DFT results

monoclinic Ru2GeSi (No. 4) by r2SCAN => atomic volume 13.7 Å3/atom
trigonal intermetallic CoIr (No. 164) by PBEsol => magnetic moment 0.81 μB per atom
orthorhombic tungsten molybdenum sulfide WMo3S8 (No. 25), in the WMo3Se8 lattice by HSE06@PBE => computed minimum direct band gap 1.706 eV
monoclinic HfSiO4 (No. 3) by WC => computed bandgap energy 4.76 eV [measured: HfSiO4 (amorphous): band gap 6.0 eV]